Computed values

derived from r2SCAN and from the RPA on formation and cohesion (on r2SCAN's orbitals) run on rhombohedral Sr3(AsO4)2 (R-3m) finished: disagreement between the RPA's formation energy and the functional's = 0.09 eV per atom
DFT-HSE06 run on Cs4SnGe8 (Cm) finished: theoretical band gap = 2.14 eV
r2SCAN+U run on tetragonal MnPd2F6 (P42/mnm) finished: formation energy = -1.93 eV/atom
DFT-r2SCAN run on tetragonal Mn4Os2Zn2C (P4/mmm), (0 0 1) surface plane finished: surface energy = 1.57 J/m2